Computed values

Calculations on initially unmodified, bare monoclinic HfO₂(1̄11) in which 3.1 O per square nanometre have each given way to 2 F (1.31 nm² cell) with rev-vdW-DF2//r2SCAN+rVV10 yield a shift of the vacuum level from the unmodified surface, relative to the potential deep in the slab of 0.52 eV.
Calculations on TaCl₅ on the 2×1 reconstructed Si(100) surface terminated by one F per dimer atom (coverage 0.85 per nm², intact) with r2SCAN+rVV10 yield a deformation energy of the substrate of 0.23 eV, a ΔE_def of the adsorbate of 0.26 eV, an interaction energy (E_int) of the distorted fragments, adsorbate and surface of -1.25 eV, a dispersion component of the adsorption energy from the nonlocal correlation functional of -0.54 eV, a change in zero-point energy upon adsorption of 0.02 eV and a highest harmonic vibrational frequency of the adsorbate of 422 cm-1.
Calculations on an O atom (neighbours Zn at 1.87 Å (which has 4 O), Zn at 1.97 Å (4 O), In at 2.06 Å (5 O); 2.54 Å from the defect) at interstitial H (charge 0; as H on metal; nearest metals Zn at 1.7 Å, In at 2.2 Å, Zn at 2.5 Å, Ga at 2.8 Å and In at 3.1 Å) in InGaZnO₄ in a low-density amorphous state at 5.24 g/cm³ with HSE06 on r2SCAN geometries (remark: a learned potential made the glass; the structure isn't a minimum in HSE06; this form is never the stable one in HSE06) yield a Fermi contact coupling A_iso of ¹⁷O of -25.6 MHz, an oxygen-17 principal hyperfine parameter A of smallest magnitude of -8.5 MHz, a ¹⁷O hyperfine coupling Ayy (intermediate-magnitude principal value) of -8.7 MHz and a largest-magnitude principal component of the oxygen-17 hyperfine interaction of -59.5 MHz.
Calculations on orthorhombic Pt₂Al (space group Pnma) (r2SCAN structure, axes b < a < c) with r²SCAN yield a ballistic conductance per unit area across the (001) plane of 0.539 ×10¹⁵ S/m², a ballistic conductance per unit area across the (100) plane of 0.371 ×10¹⁵ S/m², a ballistic conductance per unit area across the (010) plane of 0.487 ×10¹⁵ S/m², a ballistic conductance per unit area across the (110) plane of 0.451 ×10¹⁵ S/m², a ballistic conductance per unit area across the (101) plane of 0.432 ×10¹⁵ S/m² and a ballistic conductance per unit area across the (011) plane of 0.516 ×10¹⁵ S/m².
With r2SCAN ΔSCF on HSE06 geometries, we obtain for an O atom (bonded to 3 Hf at 2.03 to 2.12 Å; 2.8 Å from the defect's centre; 5.8 Å into the amorphous HfO2 from the interface) at interstitial H (charge -1; 4.2 Å into the amorphous HfO2 from the interface) in a stack of amorphous HfO₂/amorphous Al₂O₃ heterostructure (remark: atoms' shifts narrowly missed their lab check; one small model of the interface; includes a wider rearrangement of the stack) an O 1s core-level shift relative to the same atom in the defect-free structure of -0.12 eV.
With r2SCAN on r2SCAN+rVV10 geometries, we obtain for intact adsorbed HCOOH on bare α-Al2O3(0001) (coverage 0.73 per nm²) (remark: at best metastable, as a reacted form is lower) a ΔE_vac (adsorbate-covered minus adsorbate-free surface) of -0.74 eV.
With rev-vdW-DF2, we obtain for the BH₃ adsorbate on Rh(111) precovered with acetylacetonate (acac) at an areal density of 1.3 nm⁻² (1.57 nm² cell, acac: acetylacetonate) (remark: this method missed its lab check on clean surfaces) an adsorption energy E_ads (negative = bound) of -2.67 eV.
With rev-vdW-DF2//r2SCAN+rVV10, we obtain for the reaction AcOH → C2H3O2* + H* (by C-H scission; AcOH = acetic acid) on bare W(110) (1.13 nm² cell) (remark: not checked against measurements) an annealed-surface reaction energy, separated reactants to adsorbed products of -1.84 eV.
Calculations on the gas-phase dissociative ionization e⁻ + HfCl3(NEt2) → HfCl3 + NEt2⁺ (rearranged) + 2 e⁻ with ωB97M-V//ωB97X-D3(BJ) (remark: not checked against measurements) yield an Eth (thermochemical, 0 K) of 9.32 eV.
Calculations on thermal ALD of Al3Sc on Al/Sc-terminated Al3Sc(111) from Sc(N(CH3)2)3, then AlCl3, then H2 (doses: 10 Pa for 2 s then 100 Pa for 10 s then 100 Pa for 10 s, with 5 s purges) with a mean-field microkinetic model on optB88-vdW//rev-vdW-DF2 (worse than guessing on published processes) (remark: this model missed its lab check; growth from the precursor alone may be false; the model has no sink for the precursor's carbon, so any that stays limits growth; saturation is unsure, as dense layers rebuild the surface; etching, with solid C favoured; that may be false, as this functional puts deposition too far uphill; the amount may depend on the film's assumed reach) yield a net growth per cycle (GPC) of Al at 400 °C of -11 atoms/nm² and a net growth per cycle (GPC) of Sc at 400 °C of -3.8 atoms/nm².
Calculations on the reaction CH2CH* + O* → CH2C* + OH* on Ni(111) with r2SCAN+rVV10//rev-vdW-DF2 (remark: not checked against measurements) yield a reaction energy relative to isolated adsorbed species, without coadsorbate interactions of -0.22 eV.
With optB88-vdW//r2SCAN+rVV10, we obtain for the reaction [CHO2]* + Hf(NMe2)4 → NMe2* + [CHO2]Hf(NMe2)3* (Hf(NMe2)4 = tetrakis(dimethylamido)hafnium) at a full inhibitor layer of HCOOH (bound by HCOOH → CHO2* + ½ H2; 7.6 per nm²) on clean (0001) surface of ruthenium (1.57 nm² cell) (remark: not checked against measurements; an inhibitor lifts off the surface, over an unknown barrier; includes a rearrangement of the surface) an apparent activation energy relative to the separated reactants of 1.19 eV and an activation energy Ea referenced to the adsorbed state of 2.30 eV.